Calculated properties

crystal	system	method	remark	log10 of the reactive sticking probability at 300 °C, assuming no blocking by the layer
the reaction N2H4* → NH2NH* + H* on Mo(110) precovered with 3.6 Br per nm²	1.12 nm² cell	harmonic transition-state theory on optB88-vdW//rev-vdW-DF2	the same calculation in rev-vdW-DF2 missed its lab check on clean surfaces' barriers; any barrier to entering the layer is left out	0.0
reaction Ru(EtCp)(dmpd)* → Ru(dmpd)* + (EtCp)* on Ru(0001) precovered with 1.3 (EtCp) per nm²	1.59 nm² cell, dmpd: 2,4-dimethylpentadienyl	harmonic transition-state theory on optB88-vdW//rev-vdW-DF2	the same calculation in rev-vdW-DF2 missed its lab check on clean surfaces' barriers; any barrier to entering the layer is left out; DFT didn't follow the whole path; the saddle is mainly another motion than the bond's breaking; may be too fast, as any rise to the separated fragments isn't counted	-3.1